Simulation summary

crystal & symmetry & system & theory & remark & result \\
\hline
YScAgIn intermetallic & F$\bar{4}$3m & neutral point defect Sc$_{Y}$, 32-atom cell, from the pure elements & HSE06 & doubtful: it includes the strain energy of another functional's geometry & energy of formation 0.16 eV \\
Cd$_2$HgZnS$_4$ (cadmium mercury zinc sulfide) & I$\bar{4}$ & neutral point defect Va$_{Hg}$, 32-atom cell, from the pure elements & PBEsol & doubtful & energy of formation 2.99 eV \\
HgZn3STe3 & P3m1 & neutral Zn vacancy (next to 3 S and 1 Te), 32-atom cell & r2SCAN & - & mean radial displacement of the defect's first coordination shell (positive outward) 0.053 Å; largest displacement of a host atom 0.250 Å \\
Ru$_4$NiSi$_5$ (ruthenium nickel silicide) & C2/m & (1 0 0) surface, 11.7 Å film & LDA & doubtful: it includes the strain energy of another functional's geometry & surface energy γ 1.96 J m⁻² \\
HfRhNi$_2$ intermetallic & P4/mmm & - & PBEsol+DMFT & - & maximum dynamically screened moment of a d shell in the paramagnetic state 0.158 μB; largest instantaneous d-shell magnetic moment 1.189 μB \\
YCuSi & P-6m2 & (11-20) surface, 4.1 Å film & r2SCAN+SOC & - & work function Φ 3.63 eV \\
Hg$_2$OS & I$\bar{4}$2d & - & PBEsol & - & modulus of rigidity (Hill average) 9.30 GPa; Young's modulus E in the Hill approximation 26.80 GPa; second-order elastic constant C$_{11}$ 80.61 GPa; second-order elastic constant C$_{12}$ 70.47 GPa; second-order elastic constant C$_{13}$ 73.17 GPa; second-order elastic constant C$_{33}$ 85.95 GPa \\
CdAlSbSe & R3m & (11$\bar{2}$0) surface, 10.8 Å film & HSE06 & - & electron affinity (EA) 3.71 eV \\
ScTiCu$_4$Al$_2$ intermetallic & P4/mmm & neutral point defect Va$_{Sc}$, 32-atom cell, from the pure elements & r2SCAN & - & energy of formation 2.77 eV \\
Pb$_4$Cd$_2$S$_3$Se$_3$ & C2/m & (0 1 0) surface, 6.2 Å film & HISS+SOC & doubtful: it includes the strain energy of another functional's geometry & surface energy γ 0.51 J m⁻² \\
Ni$_2$AuZn intermetallic & Pmmn & (1 0 0) surface, 10.6 Å film & r2SCAN & - & average nearest-neighbour interatomic distance 2.527 Å; film thickness (nucleus to nucleus) 8.723 Å; minimum interatomic distance 2.488 Å \\
MgPb$_5$SSe$_5$ & P2/m & point defect As$_{Se}$ (next to 6 Pb), 1 in 10 & rev-vdW-DF2 & doubtful: it includes the strain energy of another functional's geometry & substitution energy E$_{sub}$ 1.52 eV \\
TiSnTaSe$_6$ (titanium tin tantalum selenide) & P3m1 & point defect In$_{Sn}$, 1 in 4 & rVV10 & - & density of states N(E) averaged over approximately E$_F$ ± 0.4 eV 0.450 states/eV per atom \\
Sc3Ru3Ge2Si & P-62m & neutral Ru vacancy, 27-atom cell, from the pure elements & r2SCAN & - & energy of formation 2.49 eV \\
PdNb2Se6 & C2/m & - & r2SCAN+D3(BJ) & - & computed band gap 0.00 eV \\
tin(IV) sulfide & I4$_1$/amd & point defect Pd$_{Sn}$, 1 in 8 & MACE-MPA-0 (machine-learned potential) & - & substitution energy E$_{sub}$ 0.88 eV \\